First-principles data

PET-OMAD-S (machine-learned potential) predicts that Cd₇S₅Se₂ in #119 has a volume per atom of 26 Å³/atom.
DFT-PBEsol predicts that BaK₂S₂ in #164 has a min. optical phonon freq. at Γ (imag. as negative) of 82.97 cm⁻¹, a direction-averaged optical dielectric constant of 3.897, a directionally averaged long-wavelength refractive index of 1.974 and an optical anisotropy Δn (n_e − n_o) of -0.069.